r²SCAN predicts that GeRuSiO6 (P21) has an energy of formation of -1.94 eV/atom.
r²SCAN predicts that Sr2CaAlWN5 (P-1) has an energy of formation of -1.23 eV/atom.
r²SCAN predicts that Cs3OsO6 (P63/mmc) has an energy of formation of -1.38 eV/atom.
r²SCAN predicts that Ca3TiOS4 (P-1) has an energy of formation of -2.40 eV/atom.
r2SCAN+rVV10 predicts that Ru2AgP3 (P21/m) has an energy of formation of -0.48 eV/atom.
r²SCAN predicts that BaHf5Sn3 (Pbcm) has an energy of formation of -0.34 eV/atom.
r²SCAN predicts that Ga2IrO5 (C2/c) has an energy of formation of -1.62 eV/atom.
r2SCAN+rVV10 gives AgSc2O2(PO4) (C2/c) an energy of formation of -2.82 eV/atom.
r²SCAN predicts that ordered CuI0.5Br0.5 (C2/m) has an energy of formation of -0.29 eV/atom.
r²SCAN predicts that LaRhB (C2/m) has an energy of formation of -0.38 eV/atom.
r²SCAN predicts that PtGaO2 (R-3m) has an energy of formation of -1.40 eV/atom.
r²SCAN gives Nb3Mo2C (P4/nmm) an energy of formation of -0.23 eV/atom.
r²SCAN gives In3WO6 (P2/c) an energy of formation of -1.65 eV/atom.
r²SCAN predicts that TiMo6Co (R-3m) has an energy of formation of -0.03 eV/atom.
PBEsol gives SrFe2Si2 (I4/mmm) an energy of formation of -0.42 eV/atom.
r2SCAN+U gives LuFeO3 (R3c) an energy of formation of -2.80 eV/atom.